DFT results

PBE run on L10 NiPt, (1 1 0) surface plane, 11.5 Å thick film finished: net magnetic moment μ = 0.6 Bohr magnetons per atom
PBE run on trigonal CdHgS2 [P3m1], substitutional Se on the S site (Se_{S}) (next to 1 Cd and 3 Hg), substitution level 1/18 finished: cell length a = 4.234 angstrom, c-axis length = 6.896 angstrom, average of the 4 shortest interatomic distances from the doping site = 2.681 angstrom, change in average atomic volume = 0.747 %
PET-OMAD-S (machine-learned potential) run on orthorhombic YNbSi4 [Amm2], (0 1 0) surface plane, 7.3 Å thick film finished: surface formation energy = 1.6 J m⁻²
PBEsol run on tetragonal PtNi3Al4 [P4/mmm] finished: N(E) within ~0.4 eV of E_F = 0.426 states/eV per atom
r2SCAN run on cubic SrTiO3 [Pm-3m], substitutional La on the Sr site (La_{Sr}), substitution level 1/8 finished: cell length a = 3.916 angstrom, change in average atomic volume = 0.242 %
MACE-MPA-0 (machine-learned potential) run on tetragonal TlInTe5 [I-4] finished: K_0 = 14 GPa
PBE run on Au, (0 0 1) surface plane, 8.3 Å thick film finished: surface formation energy = 0.9 J m⁻² [experiment: Au (fcc, Fm-3m): mean surface energy 1.4 J/m² (solid surface tension)]
PET-MAD-S 1.6 (machine-learned potential) run on fluorite CdF2, (1 1 1) surface plane, 9.5 Å thick film finished: surface formation energy = 0.5 J m⁻²
PET-OMat-S+D3(BJ) (machine-learned potential) run on monoclinic WMoS2Se2 [Pm], nanosheet, layer count 1 finished: cleavage energy = 0.6 J m⁻²
LDA run on trigonal GaAl2Sb3 [P3m1], neutral Ga-on-Al antisite (Ga_{Al}) (site 2 of 2), 24-atom simulation cell, with respect to the elemental phases (remark: doubtful: it includes the strain energy of another functional's geometry) finished: formation energy = 0.1 eV
HSE06@PBE run on B3 AlP, (1 1 0) surface plane, 11.7 Å thick film finished: E_vac − E_CBM = 4.2 eV
WC run on B2 CoFe [Pm-3m], (1 1 0) surface plane, 11.9 Å thick film finished: N(E) within ~0.2 eV of E_F = 0.656 states/eV per atom, max. atomic spin moment m_s = 2.829 Bohr magnetons
PBEsol run on rhombohedral Sb2MnFeO6 [R3] (remark: not the ground state) finished: formation enthalpy = -1.4 eV atom⁻¹
PBE run on Ge3N4 [P31c], neutral Ge vacancy (site 2 of 2), 28-atom cell finished: total spin moment m_s of the cell = 4 Bohr magnetons, max. atomic spin moment m_s = 0.316 Bohr magnetons
r2SCAN+rVV10 run on orthorhombic Rh2CoNiTi2Al2 [Cmmm] (remark: doubtful: it includes the strain energy of another functional's geometry) finished: formation enthalpy = -0.7 eV atom⁻¹
HSE06@PBE run on B1 CaSe, (0 0 1) surface plane, 17.9 Å thick film finished: calculated E_g = 3.3 eV [experiment: bulk CaSe (NaCl type, Fm-3m): band gap 3.85 eV (single crystal, 2 K, indirect, X conduction band to Gamma valence band)]
PBEsol run on orthorhombic Hf3Ge4Si2 [C222] finished: volume per atom = 17 A^3/atom
PBE run on alpha-GeTe, (11-20) surface plane, 12.5 Å thick film finished: E_vac − E_CBM = 3.9 eV [experiment: GeTe (R3m): electron affinity 4.2 eV (2e+20 carriers per cm³, from Al-Al2O3-GeTe junction, tunnelling)]
SevenNet-l3i5 (machine-learned potential) run on trigonal AgGaO2 [P3m1], neutral Ga-on-Ag antisite (Ga_{Ag}), 36-atom simulation cell, with respect to the elemental phases finished: formation energy = -2.9 eV
PBE0@PBE run on orthorhombic AlB2N3 [Imm2] finished: calculated largest spacing between adjacent energy levels near the Fermi level = 5.055 eV, calculated E_gap (HOMO-LUMO) = 5.055 eV
PBE run on orthorhombic LaCu2Pt3 [Cmmm] (remark: doubtful: it includes the strain energy of another functional's geometry) finished: LaCu5–LaPt5 mixing energy (P6/mmm endmembers as reference) = -119.2 meV atom⁻¹
HSE06 run on tetragonal In3PAs2 [I-4m2], (1 0 0) surface plane, 4.3 Å thick film finished: valence band maximum below the vacuum level = 5.5 eV
PBE run on Fe2AlB2 [Cmmm], C substituting for B, 10% C finished: spin polarisation near the Fermi level = -13.80 %, total spin moment m_s of the cell = 13.44 Bohr magnetons, max. atomic spin moment m_s = 1.407 Bohr magnetons
MACE-MPA-0 (machine-learned potential) run on hexagonal WSTe [P-6m2], neutral W vacancy (V_{W}) (next to 6 S), 36-atom simulation cell, with respect to the elemental phases (remark: doubtful: it includes the strain energy of another functional's geometry) finished: formation energy = 3.5 eV
HSE06@PBE run on tetragonal SnSiO4 [I41/amd], (1 1 0) surface plane, 4.6 Å thick film finished: E_vac − E_CBM = 5.9 eV
HSE06@PBE run on thenardite (Na2SO4) [Fddd], (0 1 0) surface plane, 11.9 Å thick film finished: calculated E_g = 6.4 eV
HSE06@PBE run on Zn6STe5 [Cm], Cd substituting for Zn (site 6 of 6), 1 in 18 finished: calculated largest spacing between adjacent energy levels near the Fermi level = 1.598 eV, calculated E_gap (HOMO-LUMO) = 1.598 eV
PBE+D3(BJ) run on wurtzite BP [P63mc], (11-20) surface, 6.3 Å film (remark: doubtful: it includes the strain energy of another functional's geometry) finished: surface formation energy = 2.1 J m⁻²
revPBE run on rhombohedral CaGa2Sb2 [R-3m], neutral Ca vacancy (V_{Ca}), 35-atom simulation cell, with respect to the elemental phases finished: formation energy = 2.3 eV
PBE+D3(BJ) run on rhombohedral InGaO2 [R3m], nanosheet, layer count 1 finished: reciprocal of the direction-averaged inverse hole effective mass = 2.664 m_e
PBEsol+D3(BJ) run on tetragonal Ca2Cu6P5 [I4/mmm], substitutional Te on the P site (Te_{P}) (site 1 of 3), x_Te = 20% finished: N(E) within ~0.4 eV of E_F = 0.299 states/eV per atom
RPBE run on rhombohedral MgScAlO4 [R3m], substitutional Pb on the Al site (Pb_{Al}), substitution level 1/4 (remark: doubtful: it includes the strain energy of another functional's geometry) finished: substitutional energy = 7.0 eV